Calculated properties

Sn2MgCaO6 [R3, no. 146], temperature: 300, carriers: electrons, doping: 19 | r2SCAN | AMSET peak σS² along the most favourable axis divided by σS² along the least favourable axis at equal n-type doping and 300 K: 1.2 | peak n-type ZT at room temperature with an assumed lattice thermal conductivity: 0.10 | conduction-band deformation potential: 4.5 eV | high-frequency dielectric constant used as input to AMSET: 3.6 | static dielectric constant used in AMSET: 10.3 | effective polar phonon energy: 71 meV